Computed values

crystal, symmetry, functional, remark, formation energy [eV/atom]
Hf8C4N, R-3m, r2SCAN+SOC, doubtful: it includes the strain energy of another functional's geometry, -1.06